1. Tl4Al4P4SbAs3 [P3m1]: PBEsol+D3(BJ) (remark: doubtful: it includes the strain energy of another functional's geometry) energy of formation 0.00 eV/atom
2. Nb3Sb [Pm-3n]: PET-OMat-S (machine-learned potential) energy of formation -0.26 eV/atom
3. In2GaAl2Sb5 [Cm]: GGA-PBE energy of formation -0.14 eV/atom
4. SrHfTa2O8 [Cm]: GGA-PBEsol energy of formation -3.11 eV/atom
5. MgAg [C2/m]: GGA-PBE energy of formation -0.21 eV/atom; vs expt.: MgAg (Pm-3m): formation enthalpy -9.2 kcal/mol, or -0.199 eV/atom (298 K)
6. WMoS4 [C2/m], nanosheet, 1 ML: PET-OMAD-S+D3(BJ) (machine-learned potential) energy of formation -0.90 eV/atom
7. NaLiTaNbO6 [R3]: LDA (remark: doubtful: it includes the strain energy of another functional's geometry) energy of formation -2.90 eV/atom
8. Ti4CoAl7 [Pmmm]: LDA (remark: not the ground state; doubtful: it includes the strain energy of another functional's geometry) energy of formation -0.41 eV/atom
9. ThCd3 [P6_3/mmc]: PET-MAD-S 1.6 (machine-learned potential) energy of formation -0.19 eV/atom
10. PdNb2Se5S, sheet: GGA-PBE energy of formation -0.73 eV/atom
11. BaSr2Ti3O9 [P-3m1]: GGA-PBE (remark: doubtful: it includes the strain energy of another functional's geometry) energy of formation -3.08 eV/atom
12. 3R-WS2 [R3m], sheet, 1 layer: r²SCAN (remark: doubtful: it includes the strain energy of another functional's geometry) energy of formation -0.93 eV/atom